Simulation summary

Ba3Hf2O7 [I4/mmm] by r²SCAN+D3(BJ)-ATM → lowest optical phonon at the zone centre (negative if imaginary) 64.88 cm⁻¹, mean electronic relative permittivity 4.169, long-wavelength refractive index (mean over directions) 2.042, birefringence (extraordinary less ordinary index) 0.012